First-principles data

## bare MgO(100), one impact of a neutral 5 eV H atom, incident along the normal, aimed at a point 0.1 Å from the highest Mg atom, on a line that passes 0.10 Å from Mg at the top and 0.09 Å from O 2.1 Å below the top, slab at 0 K
r2SCAN molecular dynamics results
remark: one trajectory, not a mean
maximum depth d_max of H below the topmost host atom (negative above it): -1.02 angstrom
minimum projectile–Mg separation during the impact: 1.09 angstrom
minimum projectile–O separation during the impact: 2.21 angstrom
highest single-atom magnesium recoil energy in the target: 0.61 eV
highest single-atom oxygen recoil energy in the target: 0.10 eV

## initially bare Si(100), with buckled dimers (p(2×2)), after adding 13.5 F per nm², one impact of a neutral 25 eV H atom, incident along the normal, aimed at a point 0.1 Å from the highest Si atom, on a line that passes 1.30 Å from F 0.8 Å above the top and 1.50 Å from F 0.6 Å above the top, slab at 0 K
r2SCAN molecular dynamics results
remark: the pseudopotentials make the closest collision's repulsion too low; one trajectory, not a mean
maximum depth d_max of H below the topmost host atom (negative above it): -0.69 angstrom
minimum projectile–F separation during the impact: 1.33 angstrom
minimum projectile–Si separation during the impact: 0.70 angstrom
highest single-atom silicon recoil energy in the target: 2.80 eV
highest single-atom fluorine recoil energy in the target: 0.77 eV